Calculated properties

Zr5Cd (P4/mmm); DFT-r2SCAN; E_f -0.04 eV atom⁻¹
Mg2Sc2Pt4B (I4/mmm); DFT-PBEsol; E_f -0.76 eV atom⁻¹
ErAuCu₄ (F4̄3m), +2.4% biaxial (001) strain at constant perpendicular cell length; rMS-RPBEl; D(E) averaged from about 0.2 eV below to about 0.2 eV above EF 1.055 states/eV per atom; spin polarization ratio near the Fermi energy -43.37 %; largest on-site spin moment 2.716 μB
Cu₂CrS₄ (I4̄2m), P = 8 GPa; DFT (LDA) (remark: doubtful: the gap is so narrow that the bands may be crossed or inverted); computed band gap Eg 0.14 eV